Calculated properties

formula & symmetry & system & method & lowest static phonon frequency in the supercell at 300 K (SCPH, machine-learned potential) [cm⁻¹] & static frequency of the softest cell-doubling mode at 300 K (SCPH, machine-learned potential) [cm⁻¹] & anharmonicity score σ^A with quantum zero-point fluctuations at 300 K from SCPH using an MLIP & vibrational contribution to the free energy at 300 K by SCPH with a machine-learned force field (MLFF) [meV per atom] & dynamical stabilization temperature (SCPH, machine-learned potential) [K] & anharmonicity measure σ^A at 300 K without zero-point motion (SCPH, machine-learned potential) \\
\hline
rhombohedral Er$_3$Tl$_4$ & R$\bar{3}$, No. 148 & temperature: 300 & PET-OMat, anharmonic (SCPH), on a structure that the potential relaxed and DFT didn't & 16 & 18 & 0.27 & -92.5 & 0.0 & 0.27 \\